First-principles data

Calculations on interstitial sulfur (S_i) diffusion in titanium disilicide (TiSi2) [Cmcm] (via a kick-out step in which S replaces a lattice Si atom) with RPBE on rescaled r²SCAN geometries (remark: not checked against measurements; an unconverged hop may be higher) yield a migration barrier for 3D diffusion without ZPE correction of 1.25 eV and a migration energy Em for three-dimensional diffusion including r2SCAN ZPE of 1.22 eV.
Calculations on Pr-doped polar orthorhombic HfO2 (Pca2₁) with Pr on 18.8% of cation sites and charge-compensating vacancies on 4.69% of O sites (cell and ions relaxed to zero stress, single Hf26Pr6O61 SQS cell) with r²SCAN+rVV10 (remark: the polar phase is strongly distorted) yield a ⟨ε^S⟩, static relative permittivity of 22.9, a clamped static relative permittivity along a (long axis) of 21.7, an ε22(0), electronic plus ionic, at fixed strain of 23.5 and an εc at fixed strain (static, polar axis) of 23.6.
Calculations on a Zn atom (bonded to 5 O; 3.70 Å from the defect) at an O vacancy with one H 2.2 Å away (charge -1; as H on metal; the missing O was bonded to 1 Ga and 3 Zn; the metals nearest to the vacant site are Ga at 1.5 Å, Zn at 1.7 Å, Zn at 1.8 Å, Zn at 2.0 Å and Ga at 3.3 Å) in a-Ga-Zn-O (cation ratio Ga:Zn = 1:1) with r²SCAN (remark: such values missed their lab check; a learned potential made the glass; metals trap two of the electrons) yield a QCC C_Q for Zn-67 of -18.0 MHz and a η (EFG) of 0.32.
Calculations on an argon interstitial (Ar_i) in cubic boron arsenide [F-43m] (at the global minimum of its migration energy profile) with r²SCAN (remark: not checked against measurements) yield a relaxation volume in charge state 0 of 26.7 Å^3.
Calculations on a Pca2_1 ZrO2 (111) slab in vacuum (6 cation layers) (polar direction c, 46 Å² surface cell with 1 H⁺ attached to the negative face and 1 OH⁻ to the positive face) with one-shot HSE06 on r²SCAN+rVV10 orbitals and geometries (remark: this method missed its lab check; sensitive to the arrangement of H; the k-mesh can miss a band edge) yield a bulk-referenced IP on the positive side of the polarization of 7.62 eV and an ionisation energy I from bulk Ev at the surface with negative bound charge of 7.18 eV.
With r²SCAN, we obtain for interstitial B in MoN [Pnma] (another low site, B takes a site of N and pushes that atom out, B next to 6 Mo, host N displaced off the lattice sites, 0.07 Å from the nearest ideal N site) a ħω_min of the three B normal modes (frozen host) of 72 meV, an intermediate ħω of the three localized B modes in a rigid host lattice of 81 meV and a highest B vibrational frequency ħω in the rigid-lattice approximation of 92 meV.
Calculations on the reaction Si-C + HCl → Si-Cl + H-C of one molecule with one Si-C bond in hydrogenated amorphous SiC with 42 atomic percent hydrogen (simulated as Si40C44H60) (site picked for a low product: 1.89 Å bond, attacked Si coordinated by 4 C, leaving C coordinated by 1 H and 3 Si at 84°, 113°, 116° to the bond) with r²SCAN+rVV10 (remark: not checked against measurements; the glass is a bond-switching model) yield an energy of the molecular precursor state relative to the gas-phase molecule plus the empty glass of 0.05 eV.
Calculations on a pair made of a gallium atom occupying an indium lattice site and a nitrogen atom occupying an oxygen lattice site (GaIn–NO) in bixbyite indium sesquioxide (ground-state structure at each charge state q) with DD-r²SCAN (remark: not checked against measurements) yield a relaxation volume in charge state 0 of -5.6 Å^3.
Calculations on a substrate-free layer, 1.16 nm thick, parallel to the (010) plane of Cu3Al [Pmmn] (a shorter than b, 9 atomic layers, Al/Cu-terminated on both faces, 300 K, current along [001]) with RPBE on rescaled r²SCAN geometries (remark: not checked against measurements) yield a ballistic electrical conductance per unit transverse length of 12.0 G₀/nm, a Sharvin conductance per unit area of 0.785 ×10¹⁵ S/m², a Sharvin conductance per unit area relative to the bulk value of 0.838 and an electrical conductivity normalized to the bulk value for the same constant relaxation time of 0.814.
Calculations on Br in place of one Mo atom 1.7 Å below the Si-terminated hexagonal MoSi2(10-11) surface (Br relaxes off the site) with BEEF-vdW on rescaled rev-vdW-DF2 geometries (remark: the same calculation in rev-vdW-DF2 missed its lab check on pure metals; a host atom moved far off its site; metastable, as a structure with a displaced host atom lies lower) yield a formation energy of substitutional Br on the Mo site relative to HBr(g) − 1/2 H2(g) and Mo(s) of 1.83 eV.
With PW6B95-D3(BJ)//ωB97X-D3(BJ), we obtain for the gas-phase protolysis WH2Br3 + H2 → WH3Br2 + HBr (remark: the same calculation in ωB97M-V missed its lab check on transition metals' reaction enthalpies; strong spin-orbit coupling is left out) an enthalpy of reaction at 298 K of 111.3 kJ/mol.
With r²SCAN, we obtain for interstitial chlorine (Cl_i) diffusion in tungsten disilicide (WSi2) [I4/mmm] (top of the in-plane migration barrier, (001) plane, Cl in a 2Si+3W environment, host Si off-lattice) (remark: rough, from a coarse k-mesh) a relaxation volume of 26.6 Å^3.
Calculations on a-In-Al-O (In:Al = 2:1) containing an H_i defect (averaged over sites, Fermi level at EC, chemical potential from ½H2) with HISS (remark: a learned potential made the glass; not checked against measurements; some of its traps are shallow in r2SCAN, and may ionise in a larger cell) yield an energy required to form the defect in charge state -1 of 0.18 eV.
With PBEsol on r²SCAN geometries, we obtain for Cd impurity in titanium diboride (TiB2) [P6/mmm] (chemical potentials bounded by the elemental phases or spontaneous vacancy formation, competing compounds not considered) (remark: the same calculation in r2SCAN missed its lab check; may not be converged with the cell's size; this route is in doubt) an activation energy for Ti-vacancy-mediated diffusion at equilibrium under Ti-rich conditions, referenced to the most stable site of 11.47 eV and an activation energy for Ti-vacancy-mediated diffusion at equilibrium under B-rich conditions, referenced to the most stable site of 7.67 eV.
Calculations on vanadium (V, which isn't a vacancy) on Ge's site in diamond-cubic Ge [Fd-3m] (at the measured lattice, charge -1, spin 1, about Td symmetry, nucleus: Ge with 3 Ge at 2.44 Å and 1 V at 2.47 Å, 2.47 Å from the atom with the most spin, mean of 4 alike) with r²SCAN on HSE06 geometries (remark: the isotropic part lacks core polarization) yield an isotropic hyperfine coupling A_iso of the ⁷³Ge nucleus of 23.4 MHz and an anisotropic ⁷³Ge hyperfine coupling constant b (A∥ = a + 2b) of 1.10 MHz.
Calculations on (Sr, W) co-doped monoclinic Hf0.5Zr0.5O2 (P21/c) with 3.12% Sr and 3.12% W on the cation sites (cell and ions relaxed to zero stress, single Hf15Zr15SrWO64 SQS cell) with GGA-PBEsol (remark: not checked against measurements) yield a relative energy (polar Pca2_1 phase = 0) of -46.4 meV per formula unit.